Simulation summary

PTeO5 (Pnma) | r²SCAN, from the Fermi surface | average Drude plasma frequency: 2.49 eV